Computed values

We ran r2SCAN+rVV10 on HfO2:Sm (6.25 cat%) in the monoclinic P21/c phase with compensating V_O on 1.56% of sites (σ = 0, single SQS configuration, Hf30Sm2O63) and found that its lattice angle β is 99.2 degrees and its cell volume normalized per cation site is 34.94 Å3.

We ran r2SCAN+rVV10 on the monoclinic P21/c phase of ZrO2 with 6.25 cat.% Sc, a compensating O-vacancy site fraction of 1.56% and an uncompensated one of 3.12% (σ = 0, single SQS configuration, Zr30Sc2O61) and found that its lattice angle β is 99.1 degrees and its cell volume normalized per cation site is 34.95 Å3.

We ran r2SCAN+rVV10 on dual cation-doped m-HfO2 (P21/c) with Y on 6.25% and Si on 3.12% of cation sites and charge-compensating vacancies on 1.56% of O sites (σ = 0, single SQS configuration, Hf29Y2SiO63) and found that its lattice angle β is 99.3 degrees and its cell volume normalized per cation site is 34.67 Å3.

When monoclinic P21/c Hf0.5Zr0.5O2 doped with 6.25% Ti on the cation sites (epitaxially strained to the (001) plane of the polar phase at -3% biaxial strain, in its own lowest-energy orientation, single Hf15Zr15Ti2O64 SQS) is calculated with r2SCAN+rVV10, the lattice angle β is 97.6 degrees, the cell volume normalized per cation site is 32.98 Å3 and the (σ_xx + σ_yy)/2 with z along the plane normal, tensile positive is -14.2 GPa.

We ran r2SCAN+rVV10 on monoclinic ZrO2 (space group P21/c) with 12.5% Ce on the cation sublattice, the dopants stacked plane by plane in adjacent cation planes perpendicular to the c axis of the polar phase (supercell of Zr28Ce4O64, σ_ij = 0 for all components) and found that its lattice angle β is 98.7 degrees and its cell volume normalized per cation site is 35.97 Å3.

We ran r2SCAN+rVV10 on monoclinic P21/c ZrO2 doped with 6.25% Ti on the cation sites (epitaxially strained to the (001) plane of the polar phase at +1% biaxial strain, in its own lowest-energy orientation, single Zr30Ti2O64 SQS) and found that its lattice angle β is 99.0 degrees, its cell volume normalized per cation site is 34.86 Å3 and its (σ_xx + σ_yy)/2 with z along the plane normal, tensile positive is 3.8 GPa.

When Hf0.5Zr0.5O2:Eu (18.8 cat%) in the monoclinic P21/c phase with compensating V_O on 4.69% of sites (σ = 0, single SQS configuration, Hf13Zr13Eu6O61) is calculated with r2SCAN+rVV10, the lattice angle β is 98.3 degrees and the cell volume normalized per cation site is 35.99 Å3.

We ran r2SCAN+rVV10 on monoclinic (P21/c) ZrO2 (clamped to the polar phase's (011) plane at 0% biaxial strain, in its own lowest orientation) and found that its lattice angle β is 94.2 degrees, its cell volume normalized per cation site is 36.42 Å3 and its (σ_xx + σ_yy)/2 with z along the plane normal, tensile positive is 10.2 GPa.